Task: estimate the r2SCAN on HSE06 geometries result for Hg on Ga's site in wurtzite GaN (P63mc) (charge +1, spin 1, about Cs symmetry, nucleus: Ga with 4 N at 1.93 to 1.97 Å, 1.97 Å from the atom with the most spin).
Answer: ⁶⁹Ga quadrupole coupling constant 12.4 MHz and integrated spin magnetization in the atom's Voronoi volume -0.002 electrons